Computed values

| compound | system | functional | remark | result |
|---|---|---|---|---|
| interstitial O at the asymmetric 61.9° grain boundary (1 -5 5)/(-7 -1 1) (Σ17) in bcc Mo | site ranked 3 of 60 from the most stable by a learned potential, 0.71 solute atoms per nm² | PBEsol + Landauer transport | the same calculation in r2SCAN missed its lab check on pure metals' clean boundaries; the solute changed the boundary's structure | solute-induced increase in specific grain boundary resistance 0.039 fΩ m²; Sharvin-corrected specific resistance 0.938 fΩ m²; ⟨R⟩ for electrons impinging from the (1 5̄ 5) grain 52.7 %; ⟨R⟩ for electrons impinging from the (7̄ 1̄ 1) grain 55.0 %; Landauer–Büttiker conductance per unit area 0.5739 ×10¹⁵ S/m² |
| P at the Σ3 (111)[1-10] symmetric tilt grain boundary (coherent twin) in fcc Cu | substituting for Cu, 6.02 solute atoms per nm² | PBEsol + Landauer transport | the same calculation in r2SCAN missed its lab check on pure metals' clean boundaries; the solute hardly binds there; the solute's site lies off the boundary plane; may not be converged | solute-induced increase in specific grain boundary resistance 0.271 fΩ m²; Sharvin-corrected specific resistance 0.297 fΩ m²; average probability of electron reflection 24.9 %; Landauer–Büttiker conductance per unit area 0.8374 ×10¹⁵ S/m² |